The V_O–H_i complex in cubic Y2O3 (space group Ia-3, No. 206) (charge +1) was studied in DFT-r2SCAN (remark: the H fills the vacancy), where its 3-atom average of the O net atomic charge (Bader) at 3.5 Å from the defect center equals -1.47 e, its 2-atom average of the O net atomic charge (Bader) at 3.7 Å from the defect center equals -1.46 e and its Bader charge on a single O atom at 4.6 Å from the defect centre equals -1.45 e. the reaction CH3OH* → CH3* + OH* on Mo(110) precovered with 2.3 (EtCp) per nm² (1.75 nm² cell) was studied in harmonic transition-state theory on rev-vdW-DF2 (remark: this method missed its lab check on clean surfaces' barriers), where its log10 k_f(200 °C) in s⁻¹ equals 1.4, its log10 k_f(300 °C) in s⁻¹ equals 3.3, its log10 k_f(400 °C) in s⁻¹ equals 4.7, its log10 of the reverse reaction rate per site in s⁻¹ at unit coverages and 300 °C equals -13.0 and its log10 of the reactive sticking coefficient at 300 °C, neglecting site blocking by the layer equals -8.6. Within r2SCAN with a full core hole, an O atom (neighbours In at 2.11 Å (which has 5 O), In at 2.14 Å (5 O), In at 2.20 Å (5 O); 3.22 Å from the defect) at an O vacancy (charge +2; the missing O was bonded to 3 In; nearest metals In at 2.3 Å, In at 2.5 Å, In at 3.0 Å, In at 3.6 Å and In at 3.7 Å) in amorphous In-Zn oxide (In:Zn = 5:1) (1 eV broadening, energy scale calibrated to ZnO's measured peak) (remark: such values missed their lab check; a learned potential made the glass; includes a lasting rearrangement of the glass) is found to have a photon energy at which the O K-edge absorption cross section first reaches 0.25 Mb of 530.92 eV, a center of gravity of the O K-edge absorption from 528 to 548 eV of 538.04 eV, an oxygen K-edge absorption peak energy (1st of 5 peaks) of 532.0 eV, a photon energy of O K-edge absorption peak 2 of 5 of 533.5 eV, an O K-edge XAS peak energy E_peak (3rd of 5) of 535.5 eV and a photon energy of the 4th of 5 absorption maxima at the oxygen K edge of 537.1 eV. Within BEEF-vdW on rev-vdW-DF2 geometries, an ordered monolayer of C6H6O (R-OH → RO* + H*, R = phenyl, H* on a surface anion) on bare rutile GeO2(110) (4.2 molecules per nm², 3 per cell) (remark: not checked against measurements; sensitive to the slab's thickness; protons moved, so the layer isn't quite the equation's product) is found to have a grafting energy per molecule from the vapour onto the ungrafted surface (favourable when negative) of -0.93 eV. Within ωB97M-V//ωB97X-D3(BJ), gaseous V(NtBu)H3 (name: (tert-butylimido)trihydridovanadium) is found to have a change in anion energy upon geometry optimization from the neutral structure of -0.56 eV. Within B3LYP-D4/C-PCM, the second transition state in the aqueous cleavage of the Si-N bond of Si(SiH3)3-NHSiH3 (a cluster model of silicon-rich nitride) by acid hydrolysis with H3O⁺ (3 further explicit waters, etchant at 1 mol/L, associative path; at this point: Si-N breaks and H transfer) is found to have an internuclear distance of the scissile Si–N bond to the leaving group of 2.804 Å and an imaginary frequency magnitude of 554 1/cm. the gas-phase protolysis SiH(N(CH3)2)3 + HCOOH → SiH(N(CH3)2)2(OCHO) + HN(CH3)2 was studied in transition-state theory with Eckart tunneling on ωB97M-V//ωB97X-D3(BJ) (remark: this method missed its lab check on rates; overstated, as the saddle lies below the reactants), where its base-10 logarithm of the high-pressure-limit probability of reaction per collision at 100 °C equals -3.2, its base-10 logarithm of the high-pressure-limit probability of reaction per collision at 200 °C equals -3.9, its base-10 logarithm of the high-pressure-limit probability of reaction per collision at 300 °C equals -4.3 and its base-10 logarithm of the high-pressure-limit probability of reaction per collision at 400 °C equals -4.5. Within transition-state theory with Eckart tunneling on ωB97M-V//ωB97X-D3(BJ), the bimolecular oxidative-addition reaction between RuCl4(g) and N2H4(g) producing Ru(NH2)2Cl4(g) (remark: this method missed its lab check on rates; a ground state's spin is unsure; spin-contaminated; needs a change of spin, so may be far slower; may be far slower at low pressure; the pair may be trapped as a complex) is found to have a common logarithm of the high-pressure-limit reaction probability per collision at 100 °C on the triplet potential energy surface of -13.8, a common logarithm of the high-pressure-limit reaction probability per collision at 200 °C on the triplet potential energy surface of -11.8, a common logarithm of the high-pressure-limit reaction probability per collision at 300 °C on the triplet potential energy surface of -10.4 and a common logarithm of the high-pressure-limit reaction probability per collision at 400 °C on the triplet potential energy surface of -9.4. the reaction HfI4(g) + 3/2 (CH3)3CNH2(g) → HfN(s) + CH3C(CH2)CH3(g) + 1/2 CH3C(CH3)NH(g) + 1/2 CH3I(g) + 7/2 HI(g) was studied in r2SCAN+rVV10//rev-vdW-DF2 (remark: this method missed its lab check, putting depositions too far uphill), where its electronic contribution to the reaction energy equals 3.80 eV, its reaction free energy ΔG(T = 200 °C, p_i = 1 bar for each gas) equals 1.22 eV, its reaction free energy ΔG(T = 300 °C, p_i = 1 bar for each gas) equals 0.81 eV and its reaction free energy ΔG(T = 400 °C, p_i = 1 bar for each gas) equals 0.39 eV. Within DFT-HSE06, the F_O–F_O complex in HfO2 (space group Pca21, No. 29) (charge +1, spin 1/2, on the O site with 3 Hf at a mean 2.10 Å and the O site with 3 Hf at a mean 2.10 Å, about C1 symmetry, nucleus: F with 3 Hf at 2.14 to 2.31 Å, part of the defect, 2.31 Å from the atom with the most spin) (remark: this charge is never the stable one; the electron may be partly the host's own; in a test radical the isotropic part was over 25% off the all-electron value) is found to have an a_iso(¹⁹F) of 183 MHz and an anisotropic hf coupling A_aniso of ¹⁹F (A∥ = A_iso + 2A_aniso) of 32.8 MHz. the reaction Al(CH3)* → Al* + CH3* on Al/Rh-terminated RhAl(110) precovered with 5.9 Al(CH3) per nm² (1.01 nm² cell) was studied in optB88-vdW//rev-vdW-DF2 (remark: this method puts whole depositions too far uphill; the layer rearranges into a higher form than its reference, and a lower one may exist), where its ΔE_rxn (species adsorbed separately) equals 1.73 eV. the scission by aqueous OH⁻ of the Ge–N bond in a GeF3-NHGe(OH)3 cluster modeling the oxidized surface of germanium nitride (3 further explicit waters, etchant at 1 mol/L, associative path) was studied in r2SCAN-D4/SMD//B3LYP-D4 (remark: this method missed its lab check; in ωB97M-V/SMD it lies below a neighboring minimum, so is no barrier from that side), where its Gibbs free energy change from the isolated reactants to the second transition state (involving 2 H transfers) at 25 °C equals -62.3 kJ/mol and its relative Gibbs energy of the third transition state (Ge-O bond formation, 25 °C, separated reactants = 0) equals -87.5 kJ/mol.